Calculated properties

compound	method	remark	log10 of the forward rate constant in s⁻¹ at 200 °C, per site at unit coverages	log10 of the forward rate constant in s⁻¹ at 300 °C, per site at unit coverages	log10 of the forward rate constant in s⁻¹ at 400 °C, per site at unit coverages
surface reaction RuH<sub>2</sub>(PF<sub>3</sub>)<sub>4</sub>* + H* ⟶ RuH(PF<sub>3</sub>)<sub>4</sub>* + H<sub>2</sub>* on the Ru(0001) slab	harmonic transition-state theory on r2SCAN+rVV10//rev-vdW-DF2	the same calculation in rev-vdW-DF2 missed its lab check on barriers; an adsorbed state has a lower form, perhaps behind a barrier; only an estimate, as no saddle converged	13.0	13.1	13.1